Simulation summary

When the reaction HfI4* + SiCl3* → HfI3* + SiCl3I* on Si-terminated HfSi(210) (axes b < c < a) is calculated with harmonic transition-state theory on r2SCAN+rVV10//rev-vdW-DF2 (remark: the same calculation in rev-vdW-DF2 missed its lab check on barriers; close to its periodic image, so may depend on the cell's size; the barrier may be too low, as DFT didn't follow the whole path; a much lower path may exist), the log10 of the forward reaction rate per site in s⁻¹ at unit coverages and 200 °C is -6.7, the log10 of the forward reaction rate per site in s⁻¹ at unit coverages and 300 °C is -3.4 and the log10 of the forward reaction rate per site in s⁻¹ at unit coverages and 400 °C is -1.0.

We ran harmonic transition-state theory on rev-vdW-DF2 on the reaction chd* → cyclo[CH2CHCHCHCHCH]* + H* on Ru(0001) precovered with 2.9 CH2CHCH2 per nm² (1.02 nm² cell, chd: 1,3-cyclohexadiene) (remark: this method missed its lab check on clean surfaces' barriers; may be too fast, as any rise to the separated fragments isn't counted) and found that its log10(k_1/s⁻¹), forward step, T = 200 °C is 11.8, its log10(k_1/s⁻¹), forward step, T = 300 °C is 12.1 and its log10(k_1/s⁻¹), forward step, T = 400 °C is 12.2.

When the surface step Rh(acac)3* → Rh(CH3C(O)CHC(CH2)O)(acac)2* + H* on a slab of Rh(211) carrying 5.6 preadsorbed CO per nm² (1.78 nm² cell, acac: acetylacetonate) is calculated with harmonic transition-state theory on rev-vdW-DF2 (remark: this method missed its lab check on clean surfaces' barriers; may be too fast, as any rise to the separated fragments isn't counted), the log10(k_1/s⁻¹), forward step, T = 200 °C is 8.9, the log10(k_1/s⁻¹), forward step, T = 300 °C is 9.6 and the log10(k_1/s⁻¹), forward step, T = 400 °C is 10.1.

When the reaction CO* → C* + O* on Mo(110) precovered with 2.3 acac per nm² (1.75 nm² cell, acac: acetylacetonate) is calculated with harmonic transition-state theory on rev-vdW-DF2 (remark: this method missed its lab check on clean surfaces' barriers; the layer has a lower arrangement that the search missed), the log10(k_1/s⁻¹), forward step, T = 200 °C is 3.7, the log10(k_1/s⁻¹), forward step, T = 300 °C is 5.1, the log10(k_1/s⁻¹), forward step, T = 400 °C is 6.1 and the log10 k_b (s⁻¹ per site, unit coverages) at 300 °C is -9.9.